First-principles data

Crystal & Symmetry & Method & Volume per atom [Å3/atom] \\
\hline
K$_2$MgNp$_2$Se$_6$ & C2/m & r²SCAN+rVV10 & 30 \\
ZrRuGa & P-62m & DFT-r2SCAN & 16 \\
PoI$_2$Br$_6$ & C2/c & r²SCAN+rVV10 & 38 \\
RbYbInTe$_3$ & Cmcm & r²SCAN+rVV10 & 36 \\
Ba2ZnSnTe5 & Cmc21 & r²SCAN+rVV10 & 35 \\
Ta$_8$Zn & I4/mmm & DFT-r2SCAN & 18 \\
HfAl$_2$Si & Cmcm & DFT-r2SCAN & 16 \\
LaCuPBr & R-3m & r²SCAN+rVV10 & 24 \\
BaIr$_2$Al$_3$ & Cmcm & DFT-r2SCAN & 20 \\
FeVTe$_3$ & P2$_1$/m & r²SCAN+rVV10 & 26 \\
Ca$_2$MgAu$_2$ & P4/mbm & DFT-r2SCAN & 24 \\
SrAgZnF$_6$ & C2/c & DFT-r2SCAN & 15 \\
RbCaI3 & Cmcm & r²SCAN+rVV10 & 41 \\
K3Na3ScCl8 & R-3m & r²SCAN+rVV10 & 27 \\
HfZr$_2$Ni$_4$Sb$_4$ & I-42m & DFT-r2SCAN & 20 \\
RaSi$_6$N$_8$ & Imm2 & DFT-r2SCAN & 12 \\